DFT results

The etch step (*Ge)2(*GeCl)SiCl + Cl(g) → (*Ge)(*GeCl)SiCl2 + *Ge• (Cl• breaking the Si-Ge back bond, from the Si side; Ge in place of three of the site's Si neighbours) on Si(100)-(2×1), with one Cl on each dimer atom (1.18 nm² cell) was studied in RPBE//r2SCAN+rVV10 (remark: not checked against measurements; without the halogen atom's spin-orbit coupling), where its adsorption energy before reaction (negative if bound) equals -0.10 eV. The reaction ZrCl4 → ZrCl3* + Cl* (dissociative adsorption) on bare α-quartz SiO2(0001), closed by siloxane bridges (1.44 nm² cell) was studied in rev-vdW-DF2//r2SCAN+rVV10 (remark: not checked against measurements), where its adsorption energy before reaction (negative if bound) equals -0.37 eV and its reaction energy (from the separated reactants to the product, at the best site found) equals 2.99 eV.